La2Au2S5O (P1); PBEsol; formation energy -1.23 eV per atom
GaZnMo4C2 (#187); optB88-vdW (remark: doubtful: it includes the strain energy of another functional's geometry); formation energy -0.08 eV per atom